Computed values

Ba<sub>3</sub>WO<sub>6</sub> [Cc, no. 9] by HSE -> calculated bandgap energy 4.21 eV
Mg<sub>2</sub>Sn<sub>5</sub>Se<sub>12</sub> [P2/m, no. 10] by HSE -> calculated bandgap energy 1.05 eV
Cd<sub>2</sub>SnGeN<sub>4</sub> [Pmn2<sub>1</sub>, no. 31] by HSE -> calculated bandgap energy 0.96 eV
ScPd5Au4 [Cmmm] by r²SCAN -> calculated bandgap energy 0.00 eV
Ba<sub>2</sub>Ge [Pnma, no. 62] by HSE -> calculated bandgap energy 0.31 eV
TiPt5Ge [P4/mmm] by r²SCAN -> calculated bandgap energy 0.00 eV
BaLaZr2SbO5 [P4/nmm] by r²SCAN -> calculated bandgap energy 0.67 eV
MgAl<sub>2</sub>O<sub>4</sub> [Cmm2, no. 35] by HSE -> calculated bandgap energy 6.70 eV
EuAg7GaSn3Te4Se8 [P1] by r2SCAN+rVV10 -> calculated bandgap energy 0.00 eV
SrLaCoCuGe2N2 [Pmm2] by GGA-PBEsol -> calculated bandgap energy 0.00 eV
Ni<sub>2</sub>SnSb [Pmma, no. 51] by r2SCAN+rVV10 -> calculated bandgap energy 0.00 eV
NaLi<sub>2</sub>Sb [Fm-3m, no. 225] by HSE -> calculated bandgap energy 1.23 eV
Ni7CrNb16O48 [C2] by r2SCAN+U -> calculated bandgap energy 0.30 eV
Bi3SbS6 [P21/m] by r2SCAN+D4 -> calculated bandgap energy 1.23 eV
CaMg<sub>2</sub>SbI<sub>3</sub> [P-3m1, no. 164] by r²SCAN -> calculated bandgap energy 1.60 eV
Ba<sub>2</sub>LaN<sub>2</sub> [R-3m, no. 166] by r2SCAN+rVV10 -> calculated bandgap energy 0.00 eV
Pt2Ga3 [P-3m1], no spin by r²SCAN -> calculated bandgap energy 0.00 eV
Li<sub>3</sub>Tl<sub>3</sub>Cu<sub>2</sub>In<sub>2</sub>S<sub>10</sub> [C2, no. 5] by HSE -> calculated bandgap energy 1.23 eV
Be<sub>27</sub>PoS<sub>26</sub> [F-43m, no. 216] by DD-RSH-CAM with spin-orbit coupling -> calculated bandgap energy 3.43 eV
Zn<sub>2</sub>GaPN<sub>4</sub> [I-4, no. 82] by DD-r2SCANH with spin-orbit coupling -> calculated bandgap energy 4.44 eV
Zn<sub>5</sub>O<sub>4</sub>F<sub>2</sub> [Pmn2<sub>1</sub>, no. 31] by DD-RSH-CAM with spin-orbit coupling -> calculated bandgap energy 4.37 eV
Hf<sub>6</sub>ON<sub>2</sub> [P-31m, no. 162] by HSE -> calculated bandgap energy 0.00 eV
Sn28O41Se [P1] by HSE -> calculated bandgap energy 3.26 eV
Hf<sub>2</sub>TiO<sub>6</sub> [P2<sub>1</sub>/c, no. 14] by HSE -> calculated bandgap energy 4.84 eV
BaSrLaInO<sub>5</sub> [Pnma, no. 62] by HSE -> calculated bandgap energy 4.03 eV
ScPb<sub>2</sub> [P6<sub>2</sub>22, no. 180] by HSE -> calculated bandgap energy 0.00 eV
Cd2O(CO3) [Pnma] by HSE -> calculated bandgap energy 3.16 eV
Rb<sub>2</sub>PtTeO<sub>5</sub> [Cmcm, no. 63] by HSE -> calculated bandgap energy 3.03 eV
LiAl<sub>4</sub>Sb<sub>4</sub>Br [Pmn2<sub>1</sub>, no. 31] by HSE -> calculated bandgap energy 1.79 eV
CaMgGa<sub>4</sub>Te<sub>8</sub> [P-4, no. 81] by HSE -> calculated bandgap energy 2.31 eV
InW<sub>3</sub>Re<sub>3</sub>S<sub>8</sub> [R3, no. 146] by HSE -> calculated bandgap energy 1.56 eV
Ba3Bi2MgO9 [P63/mmc] by HSE -> calculated bandgap energy 2.90 eV